DFT results

Calculations on IrCrVSi [F-43m, no. 216] with SOGGA yield a N(E) within ~0.4 eV of EF of 0.529 states/eV per atom, an arithmetic mean of the Voigt and Reuss shear moduli of 98.62 GPa, a polycrystalline Young's modulus (Hill) of 265.2 GPa, a c11 of 431.5 GPa, a c12 of 210.8 GPa and a c44 of 91.50 GPa.
With DFT-HSE06, we obtain for a thin film exposing the (10-10) face of Sn3NiPt2La3 (≈13-Å-thick layer, indices in the ordered crystal's lattice basis) a WF of 2.79 eV.
Calculations on the (010) surface of Ti3MoC4 [C2/m] (4.6 Å film) with DFT-HSE06 yield a N(E) within ~0.2 eV of EF of 0.312 states/eV per atom.
Calculations on AlZnPdTi [F-43m, no. 216] with r²SCAN+SOC yield a N(E) within ~0.4 eV of EF of 0.552 states/eV per atom.
Calculations on a thin film exposing the (110) face of In3Zr5 (~8 Å slab cut parallel to the {101} planes of the tetragonal parent structure) with DFT-r2SCAN yield a WF of 4.17 eV.
Calculations on AlCo (001) [P213, no. 198] (film thickness 4.5 Å) with PET-OMat-S (machine-learned potential) yield a surface energy σ of 1.74 J m⁻².
With DFT-r2SCAN, we obtain for Mn substituting for In in wurtzite InN [P63mc] (6.25% Mn) a total spin moment ms of the cell of 3.926 μB and a maximum spin magnetic moment on a single atom of 3.373 μB.
With PET-OMat-S (machine-learned potential), we obtain for ZnAg2Sc [Cmcm, no. 63] (remark: without LO-TO splitting) a highest phonon wavenumber at q = 0 (without LO–TO splitting) of 204 cm-1.